First-principles data

Task: estimate the PBEsol on HSE06 geometries result for C on O's site next to Sr on Hf's site in monoclinic HfO2 [P21/c] (charge -1, spin 1/2, on the O site with 3 Hf at a mean 2.08 Å, about C1 symmetry, nucleus: Sr with 6 O at 2.27 to 2.48 Å, part of the defect, 2.86 Å from the atom with the most spin).
Answer: nuclear quadrupole coupling constant of ⁸⁷Sr 67.4 MHz and net unpaired spin inside the atomic Voronoi polyhedron 0.004 electrons

Q: What does PBEsol on HSE06 geometries give for an Al–Sr defect pair (Al_La–Sr_La) in hexagonal La₂O₃ (charge 0, spin 1/2, about C1 symmetry, nucleus: Sr with 6 O at 2.39 to 2.81 Å, part of the defect, 5.46 Å from the atom with the most spin) (remark: a lower, rearranged state exists)?
A: The nuclear quadrupole coupling constant of ⁸⁷Sr is 83.3 MHz and the net unpaired spin inside the atomic Voronoi polyhedron is 0.000 electrons.

Task: estimate the r2SCAN on HSE06 geometries result for Ag replacing Ti (Ag_Ti) in tetragonal SrTiO₃ [I4/mcm, #140] (charge -1, spin 1, about C1 symmetry, nucleus: Sr with 12 O at 2.60 to 2.98 Å, 3.37 Å from the atom with the most spin, mean of 4 alike) (remark: some of the distortion may be the host's own).
Answer: nuclear quadrupole coupling constant of ⁸⁷Sr -8.40 MHz and net unpaired spin inside the atomic Voronoi polyhedron -0.002 electrons

Q: What does HSE06 hybrid DFT give for Sr replacing Al (Sr_Al) in AlN (charge +2, spin 3/2, about Cs symmetry, nucleus: Sr with 5 N at 2.26 to 2.93 Å, part of the defect, 2.3 Å from the atom with the most spin) (remark: the ground state is unsure; rough, as it's sensitive to the k-mesh)?
A: The nuclear quadrupole coupling constant of ⁸⁷Sr is -39.8 MHz and the ηQ is 0.49.